Simulation summary

* Ta2NbIr (space group Ama2): AM05 (remark: doubtful: it includes the strain energy of another functional's geometry) formation energy per atom -0.45 eV/atom
* CaSr3S4 (space group Cmmm): DFT (r2SCAN) formation energy per atom -2.47 eV/atom
* Cu₅NiSn₂ (space group No. 139): DFT (r2SCAN) formation energy per atom 0.04 eV/atom
* MgHfN₂ (space group No. 141): hybrid DFT (HSE06) formation energy per atom -1.54 eV/atom
* Ca₂Rh₃As (space group No. 166): TPSS (remark: doubtful: it includes the strain energy of another functional's geometry) formation energy per atom -0.62 eV/atom
* Mg4InGaSb2N8 (space group Pm): optB88-vdW (remark: doubtful: it includes the strain energy of another functional's geometry) formation energy per atom -0.51 eV/atom
* CaF2-type nickel disilicide: vdW-DF2 formation energy per atom -0.03 eV/atom [experiment: formation enthalpy = -86.5 kJ/mol (298 K)]
* MgGa2Se2Te2 (space group C2): BEEF-vdW formation energy per atom -0.65 eV/atom
* BaSrMg (space group No. 74): vdW-DF2 formation energy per atom -0.07 eV/atom
* Al4AsSb3 (space group R3m): MACE-MPA-0 (machine-learned potential) formation energy per atom -0.22 eV/atom
* La₂PSe (space group No. 123): DFT (r2SCAN) formation energy per atom -2.10 eV/atom
* CoPt₄ (space group No. 87): BLYP (remark: doubtful: it includes the strain energy of another functional's geometry) formation energy per atom 0.02 eV/atom
* SrZnO2 (space group R-3m): DFT (r2SCAN) formation energy per atom -2.10 eV/atom
* CsKIn₂O₂ (space group No. 8): N12 formation energy per atom -0.97 eV/atom
* SnWS₄ (space group No. 8): optB88-vdW formation energy per atom -0.47 eV/atom
* Ga₅As₄Sb (space group No. 44): PET-OMat-S (machine-learned potential) formation energy per atom -0.28 eV/atom